Computed values

formula	symmetry	system	method	remark	calculated largest energy gap near the Fermi level [eV]	calculated ε(lowest unoccupied) − ε(highest occupied) [eV]
HfSn$_4$Se$_{10}$	C2/m, monoclinic	-	HSE06+D3(BJ)	-	0.506	0.506
WMo$_3$Se$_5$Te$_3$	Pm, monoclinic	neutral native Se interstitial, 24-atom simulation cell	r²SCAN50	doubtful: the cell, or its vacuum, may be too small for this result	2.728	2.728